Simulation summary

a-SiO$_2$ (4.1 OH/nm²), reaction [C4H9O3P]H* + Hf(MeCp)2Me(OMe) → [C4H9O3P]Hf(MeCp)2(OMe)* + CH4 (Hf(MeCp)2Me(OMe) = methoxo(methyl)bis(methylcyclopentadienyl)hafnium) at a full inhibitor layer of butylphosphonic acid (bound by BuPO3H2 + OH* → PC4H10O3* + H2O; 3.4 per nm²), 1.45 nm² cell by r²SCAN+rVV10 (remark: one patch of a glass that a learned potential made; the slab has a lower form) -> length of the reacting H–C bond in the transition-state structure 2.07 Å, length of the reacting Hf–O bond in the transition-state structure 3.12 Å, length of the reacting O–H bond in the transition-state structure 0.98 Å, length of the reacting Hf–C bond in the transition-state structure 2.32 Å
H-terminated Si(100)-(2×1) with one H per dimer atom, reaction Si-H* + SiH3(NiPr2) → Si-SiH3* + HNiPr2 (ligand exchange on a hydrogen-ended surface), 1.18 nm² cell by r²SCAN+rVV10 -> zero-point energy correction to the activation energy from the adsorbed state 0.09 eV, zero-point energy correction to the transition-state energy relative to the separated reactants 0.10 eV, ZPE contribution to the adsorption energy of the precursor state before reaction 0.01 eV, zero-point correction to ΔE$_{rxn}$, from the separated reactants to the separated products 0.07 eV
bare Ru(0001), reaction Hacac → acac* + H* (by O-H scission; Hacac = acetylacetone (enol)), 1.01 nm² cell by optB88-vdW//r²SCAN+rVV10 (remark: not checked against measurements) -> E(adsorbed products) − E(separated reactants), with the surface annealed -1.94 eV
wurtzite ZnO with Cd on 33.3% of the cation sites, stress-free, one quasi-random Zn32Cd16O48 cell by HSE06 (remark: this method missed its lab check) -> calculated electronic band gap (counting any defect levels) 1.85 eV
amorphous InGaZnO_x (In/Ga/Zn molar ratio 3/1/1), O atom (bonded to 4 In; 3.07 Å from the defect) at interstitial H (charge +1; as a hydroxyl; nearest metals In at 2.5 Å, Zn at 2.6 Å, In at 2.8 Å, In at 2.8 Å and Zn at 2.8 Å) by r2SCAN (remark: such values missed their lab check; a learned potential made the glass; includes a lasting rearrangement of the glass) -> ¹⁷O QCC (C_Q) 3.49 MHz, asymmetry parameter η of the electric field gradient tensor 0.07
clean (100) surface of TiN, surface Ti atom (bonded to 5 N, and to F of the adsorbate; 0.1 Å below the adsorbate-free surface's top heavy atom; one of 4 alike) beside intact adsorbed HfF4, coverage 0.86 per nm² by RPBE ΔSCF on r²SCAN+rVV10 geometries (remark: its lab check passed, but had no case like this; its calibration, in a metal, may not carry over) -> Fermi-referenced Ti 2p3/2 XPS binding energy calibrated to a single measured peak 454.80 eV
neutral Sb atom interacting with a neutral Bi atom in vacuum, lowest electronic state found, head-on collision, by centre-of-mass energy by scalar-relativistic Hartree-Fock (remark: not checked against measurements; lacks spin-orbit coupling, which matters here) -> minimum internuclear distance at a collision energy of 1 eV 2.297 Å, minimum internuclear distance at a collision energy of 3 eV 2.136 Å, minimum internuclear distance at a collision energy of 10 eV 1.885 Å, minimum internuclear distance at a collision energy of 30 eV 1.619 Å, minimum internuclear distance at a collision energy of 100 eV 1.315 Å
gaseous GeH(NH2)2, name: diamidohydridogermanium by ωB97X-D3(BJ) -> E$_{ZPE}$ 1.595 eV, harmonic wavenumber of the lowest-frequency vibration 150 1/cm, highest vibrational frequency in the harmonic approximation 3665 1/cm
neutral Cl atom interacting with a neutral Ag atom in vacuum, lowest electronic state found, relative to the separate atoms by scalar-relativistic ωB97M-V (remark: not checked against measurements) -> interaction energy at a separation of 0.6 Å 840.0 eV, interaction energy at a separation of 0.7 Å 507.4 eV, interaction energy at a separation of 0.8 Å 299.7 eV, interaction energy at a separation of 0.9 Å 179.6 eV, interaction energy at a separation of 1 Å 110.7 eV, interaction energy at a separation of 1.1 Å 69.97 eV
monoclinic hafnia (space group P2$_1$/c), oxygen divacancy, in its lowest form at each charge by HSE06 (remark: the supercell may bias an open shell's anisotropy; not checked against measurements) -> algebraically smallest eigenvalue of P$_{ij}$, the elastic dipole tensor, in the -1 charge state with E$_F$ at the valence-band edge (positive if the crystal expands) -8.0 eV, intermediate principal value of the elastic dipole tensor (positive = expansive) for charge state -1, Fermi level at the VBM -5.3 eV, most positive principal value of the elastic dipole tensor for charge state -1, Fermi level pinned at the VBM (positive for an expansive defect) 2.5 eV
tantalum metal (Ta) (space group Im$\bar{3}$m), F interstitial, most stable site, F next to 6 Ta by r2SCAN -> Bader charge on F -0.87 e, Bader atomic volume of fluorine 8.2 Å^3
fragmentation [MoBr]⁺ → [Mo]⁺ + Br (gas phase) by ωB97M-V//ωB97X-D3(BJ) (remark: not checked against measurements; includes a large, rough spin-orbit shift) -> energy of dissociation at 0 K 2.17 eV
4H-silicon carbide (space group P6$_3$mc), substitutional Y impurity at the Si site, 4H polytype, charge 0, spin 1/2, on the quasi-cubic site of Si, about Cs symmetry, nucleus: Y with 5 C at 2.20 to 2.91 Å, part of the defect, 2.23 Å from the atom with the most spin by PBEsol on HSE06 geometries (remark: the isotropic part lacks core polarization) -> isotropic HFCC of ⁸⁹Y 5.71 MHz, ⁸⁹Y uniaxial hyperfine constant (A∥ − a$_{iso}$)/2 -11.5 MHz
a-Ta$_2$O$_5$ (4.7 OH/nm²), reaction OH* + BuSH → SBu* + H2O (BuSH = butanethiol), 1.27 nm² cell by r²SCAN+rVV10 (remark: not checked against measurements; one patch of a glass that a learned potential made; the slab has a lower form) -> E(adsorbed products) − E(separated reactants) -0.83 eV, reaction energy from the separated reactants to the separated products -0.07 eV, energy of desorption of the volatile product 0.76 eV
β-Si$_3$N$_4$(0001) passivated by 6.0 NH$_2$ and 6.0 NH per nm², etch step (*N)2(*NH)SiF + PF3(g) → (*N)2SiF2 + *NH(PF2) (PF3 breaking the Si-N back bond (to *NH)), 1.50 nm² cell by r²SCAN+rVV10 -> reaction ZPE change, ΔZPE_rxn (product minus separated reactants) 0.03 eV
polar Pca2₁ phase of HfO$_2$ with 6.25 cat.% Ti, (001) film at 0% biaxial strain, one quasi-random Hf30Ti2O64 cell by r²SCAN+rVV10 -> volume per cation 32.82 Å^3, average anion off-centering along the polar direction, relative to the fluorite sites 0.283 Å, (σ$_{xx}$ + σ$_{yy}$)/2 with z along the plane normal, tensile positive 0.0 GPa